Computed values

Q: What does r2SCAN ΔSCF on r2SCAN+rVV10 geometries give for an O atom (bonded to C; O-C 1.14 Å; one of 2 alike) of intact adsorbed Cr(CO)6 on hydroxyl-covered monoclinic HfO2(-111) with OH densities of 2.3 nm⁻² (terminal) and 2.3 nm⁻² (bridging) (at a coverage of 0.76/nm²) (remark: its lab check passed, but had no case like this; a bond of the surface opens)?
A: The O 1s CLS in the initial-state approximation, relative to the substrate peak is 2.44 eV.

Task: estimate the r²SCAN result for the point defect Pd_Al in GaAl7N8 in Cm (ordered alloy, Wyckoff position 2a, coordinated by 4 N at an average distance of 1.90 Å) (remark: the spin is unsure).
Answer: number of unpaired electrons per defect of charge +2 1, number of unpaired electrons per defect of charge +1 2, number of unpaired electrons per defect of charge 0 3, number of unpaired electrons per defect of charge -1 2, number of unpaired electrons per defect of charge -2 1 and number of unpaired electrons per defect of charge -3 0.0

Q: What does ωB97M-V/SMD//B3LYP-D4 give for aqueous Ti–N bond cleavage by HF and H3O⁺ in the TiF3-NHTi(OH)3 cluster model of an oxidized titanium nitride surface (route starting with metal binding of the new group, in 1 M pre-associated etchant with 3 extra explicit solvent waters) (remark: this method missed its lab check; includes the metal's uptake of water; the metal may hold too few waters; forms with a further bridge, which can be much lower, were left out)?
A: The electronic energy of the product complex relative to the isolated reactants is -300.3 kJ/mol.

Task: estimate the PBE0-D3(BJ)//ωB97X-D3(BJ) result for the metathesis reaction SiCl(CH2CH3)2(CH3) + Zn(C2H5)2 → SiCl(CH2CH3)3 + Zn(C2H5)(CH3) in the gas phase (remark: not checked against measurements).
Answer: enthalpy change of the reaction at 298 K -10.5 kJ/mol

Q: What does rev-vdW-DF2//r2SCAN+rVV10 give for the reaction Hf(OCH3)2* + F* + CH3OH(g) → Hf(OCH3)3* + HF(g) at a top Hf atom (originally bonded to 6 F) on amorphous HfF4 (1.39 nm^2 surface supercell) (remark: not checked against measurements; one site of one small amorphous model)?
A: The reaction energy of the ligand uptake step is 0.27 eV.

Task: estimate the ωB97M-V/C-PCM//B3LYP-D4 result for Si–O bond cleavage in SiF3-OTi(OH)3 (titanium silicate cluster model) by HF2⁻ in aqueous solution (3 extra explicit H2O, [etchant] = 1 M, associative pathway) (remark: this method missed its lab check; includes the metal's uptake of water; the metal may hold too few waters; forms with a further bridge, which can be much lower, were left out).
Answer: ΔG(separated reactants → adduct IM3) at 25 °C -59.5 kJ/mol, relative Gibbs energy of TS4 (Si-O bond breaking, 25 °C, separated reactants set to zero) -2.4 kJ/mol and ΔG of the product complex vs. separated reactants (25 °C) -45.1 kJ/mol

Task: estimate the RPBE result for copper substituted on an Ni site at the coincidence interface of Pnma NiSi(010) with Ta-terminated TaN(0001) in the WC structure (1.42 nm² of interface per solute atom, surface cell ratio 5:19, relative rotation 7.4°, residual TaN strain 3.5% / -3%) (remark: the same calculation in r2SCAN missed its lab check; an idealized interface, with no sites tried inside the TaN; the conductor would break within itself first).
Answer: change in Griffith work of interfacial separation per solute atom (Rice-Wang, negative if embrittling), solute on the TaN fracture surface 0.10 eV

Q: What does r²SCAN give for an O atom (bonded to 2 In and 1 Ga; 3.88 Å from the defect) at interstitial H (charge -1; as H on metal; nearest metals Ga at 1.7 Å, Zn at 1.7 Å, Ga at 2.4 Å, In at 2.9 Å and In at 2.9 Å) in amorphous In-Ga-Zn oxide (In:Ga:Zn = 3:2:1) (remark: not checked against measurements; a learned potential made the glass; usually not the lowest form at this charge; without the cell's charged background, about 0.2 eV higher per unit of positive charge; with the core hole its sign may differ)?
A: The initial-state contribution to the O 1s binding energy shift from the average over O atoms in the defect-free film is -0.53 eV and the initial-state O 1s core-level shift (CLS) from the same atom's binding energy in the pristine structure is -0.20 eV.

Q: What does r²SCAN give for palladium at the coincidence-lattice interface between the (001) faces of Cu and TiN (0.83 nm² of interface per solute atom, surface cell ratio 13:9, relative rotation 33.7°, residual TiN strain 1.5% / 1.5%) (remark: this method missed its lab check; an idealized interface, with no sites tried inside the TiN)?
A: The change in Griffith work of interfacial separation per solute atom (Rice-Wang, negative if embrittling), solute on the TiN fracture surface is 2.21 eV and the change in work of separation per unit area, solute on the TiN fracture surface is 0.43 J m-2.

Q: What does PBEsol (partly with r2SCAN force constants) + T-matrix and Boltzmann transport give for the point defect Na_Al in cubic AlSb ([defect] = 1×10²⁰ cm⁻³, q = -2, ignoring scattering from mobile carriers) (remark: the same calculation in r2SCAN missed its lab check on dopants that give free carriers; the defect's scattering is probably a little low; rough, as an atom is too loosely held to be harmonic)?
A: The average phonon-defect relaxation rate 1/τ at 0.5 THz, force-constant change only is 1.2 ns⁻¹, the average phonon-defect relaxation rate 1/τ at 1 THz, force-constant change only is 44 ns⁻¹, the average phonon-defect relaxation rate 1/τ at 1.5 THz, force-constant change only is 110 ns⁻¹, the average phonon-defect relaxation rate 1/τ at 2 THz, force-constant change only is 77 ns⁻¹ and the average phonon-defect relaxation rate 1/τ at 3 THz, force-constant change only is 83 ns⁻¹.

Q: What does HSE give for B on Si's site next to Mg on Si's site in 4H-SiC in P63mc (4H polytype, charge -2, spin 1/2, on the quasi-cubic site of Si and the quasi-cubic site of Si, about C1 symmetry, nucleus: C with 4 Si at 1.87 to 1.90 Å, 2.88 Å from the atom with the most spin)?
A: The carbon-13 contact hyperfine coupling is 13.6 MHz, the anisotropic ¹³C HFC A_aniso (A∥ = A_iso + 2A_aniso) is 6.25 MHz, the spin density integrated over the atom's Voronoi cell is 0.054 electrons, the integrated s spin density inside the atomic PAW sphere is 0.003 electrons and the integrated p spin density inside the atomic PAW sphere is 0.033 electrons.

Q: What does rev-vdW-DF2 give for CO group replacing one S atom in a suspended 1T-SnS2 monolayer (remark: such values missed their lab check)?
A: The (-/2-) level relative to the valence band maximum is 2.17 eV, the (-/2-) level's depth below the conduction band minimum is -0.68 eV and the absolute (-1/-2) transition level (vacuum level = 0) is -4.78 eV.

Task: estimate the HSE result for the Ge_Zr-Ta_Zr associate in monoclinic ZrO2 in P21/c (charge 0, spin 1/2, about C1 symmetry, nucleus: Ge with 3 O at 1.84 to 1.86 Å, part of the defect and with the most spin) (remark: this charge is never the stable one; the isotropic part lacks core polarization).
Answer: ⁷³Ge Fermi contact hyperfine interaction -1065 MHz and ⁷³Ge axial hyperfine parameter b (defined by A∥ = a + 2b) -15.7 MHz

Task: estimate the HSE06 on r2SCAN geometries result for anatase-phase TiO2 (space group I41/amd) with 3.12% of the O atoms replaced by F (1.8×10²¹ cm⁻³) (periodic dopants in charge state q = 0, undoped lattice parameters from r2SCAN, w/o SOC) (remark: not checked against measurements).
Answer: number of conduction-band electrons per donor 1 and calculated E_g (undoped host) 3.605 eV

Q: What does transition-state theory on PBEsol with r2SCAN+rVV10's prefactor give for one Zn atom adsorbed on the bare (0001) surface of α-Al2O3 (remark: the same calculation in r2SCAN+rVV10 missed its lab check on barriers)?
A: The adatom hop rate per path along the easy diffusion direction at 25 °C is 2.7e+09 s⁻¹, the adatom hop rate per path along the easy diffusion direction at 100 °C is 1.1e+10 s⁻¹, the adatom hop rate per path along the easy diffusion direction at 250 °C is 5.7e+10 s⁻¹ and the adatom hop rate per path along the easy diffusion direction at 400 °C is 1.4e+11 s⁻¹.

Task: estimate the ωB97M-V/SMD//B3LYP-D4 result for the first transition state in the aqueous cleavage of the Ge-O bond of Ge(OH)3-OH by H2O2 (keeping its O-O bond) (3 further explicit waters, etchant at 1 mol/L, associative path; at this point: Ge-O forms and H transfer).
Answer: WBI(Ge–O_leaving) 0.67, net atomic charge of the germanium centre from intrinsic atomic orbitals 1.73 e, IAO-derived partial atomic charge on the O being displaced -0.83 e and Wiberg index of the developing Ge···O bond 0.37

Task: estimate the LAK on r2SCAN geometries result for a Ga atom (bonded to 4 O; 3.18 Å from the defect) at interstitial H (charge -1; as a hydroxyl; nearest metals Zn at 2.4 Å, In at 2.7 Å, In at 3.1 Å, Ga at 3.1 Å and Ga at 3.2 Å) in amorphous mixed oxide of indium, gallium and zinc in the atomic proportions 4:1:1 (remark: such values missed their lab check; a learned potential made the glass; it may ionize in a larger cell; metals trap two of the electrons, and in HSE06 such forms are almost never as stable as charge +1; includes a lasting rearrangement of the glass).
Answer: NQCC C_Q for Ga-71 17.3 MHz

Q: What does DD-PBE0 on HSE06 geometries give for the point defect Tc_C in cubic diamond (C) (charge 0, spin 1/2, about D2d symmetry, nucleus: C with 4 C at 1.52 to 1.54 Å, 5.06 Å from the atom with the most spin, mean of 4 alike)?
A: The carbon-13 contact hyperfine coupling is 2.03 MHz, the anisotropic ¹³C HFC A_aniso (A∥ = A_iso + 2A_aniso) is 0.23 MHz and the spin density integrated over the atom's Voronoi cell is 0.001 electrons.

Q: What does harmonic transition-state theory on RPBE//rev-vdW-DF2 give for the reaction MoO(acac)2(OH)* + H* → MoO(acac)2* + H2O* on Mo(111) (acac: acetylacetonate) (remark: close to its periodic image, so may depend on the cell's size; the barrier may be far too high, as the path may not begin at the reactant's lowest pose; only an estimate, as no saddle converged)?
A: The log10 of the forward rate constant in site⁻¹ s⁻¹ at 200 °C and unit coverages is -18.5, the log10 of the forward rate constant in site⁻¹ s⁻¹ at 300 °C and unit coverages is -13.0 and the log10 of the forward rate constant in site⁻¹ s⁻¹ at 400 °C and unit coverages is -9.1.

Q: What does HSE give for the point defect Ir_Ga in ZB GaAs (charge +1, spin 1/2, about C3v symmetry, nucleus: Ga with 4 As at 2.45 to 2.46 Å, 7.02 Å from the atom with the most spin, mean of 3 alike) (remark: sensitive to the k-mesh; rough, as it's sensitive to the k-mesh; the isotropic part lacks core polarization)?
A: The isotropic hyperfine parameter a(⁶⁹Ga) is 19.0 MHz and the ⁶⁹Ga anisotropic hyperfine parameter b (A∥ = a + 2b) is 0.93 MHz.

Q: What does RPBE give for an individual W ad-atom on W(110) whose topmost layer has one in four atoms replaced by Ir (remark: the same calculation in r2SCAN+rVV10 missed its lab check on metal adatoms; the added element's arrangement is assumed)?
A: The E_ad, free-atom reference (negative for exothermic adsorption) is -6.557 eV.

Q: What does r²SCAN give for interstitial O in non-crystalline Ga-Zn oxide of metal ratio Ga:Zn = 1:1 (site stable as a peroxide at charge 0, O coordinated by Ga (1.92 Å) and Ga (1.93 Å), its partner O by Zn (2.04 Å) and Zn (2.13 Å)) (remark: a learned potential made the glass; not checked against measurements, and a related check on crystals missed; one site in one model; may include the glass's own relaxation; includes a lasting rearrangement of the glass)?
A: The (0/2-) level relative to the valence band maximum is 0.30 eV.

Q: What does LAK on r2SCAN geometries give for Mn-doped SiGe (F-43m, 6.25% of Ge sites substituted, 1.5×10²¹ cm⁻³) (ordered alloy, neutral dopants in a periodic supercell, undoped r2SCAN lattice parameters, without SOC) (remark: not checked against measurements; its carriers are neither clearly free nor bound)?
A: The total spin moment per impurity is 3 μ_B, the μ(Mn) is 3.56 μ_B and the magnetic moment on the atoms neighboring Mn is -0.37 μ_B.

Task: estimate the r2SCAN ΔSCF on r2SCAN+rVV10 geometries result for a surface Ti atom (bonded to 5 O, and to N of the adsorbate; 0.7 Å below the adsorbate-free surface's top heavy atom) beside intact adsorbed HNMe2 on pristine anatase TiO2(101) (at a coverage of 0.86/nm²) (remark: less sure for a transition metal in a compound).
Answer: XPS chemical shift of Ti 2p3/2 from the substrate component -0.07 eV, Ti 2p3/2 CLS in the initial-state approximation, relative to the substrate peak -0.20 eV and screening component of the substrate-referenced titanium 2p3/2 binding-energy shift 0.13 eV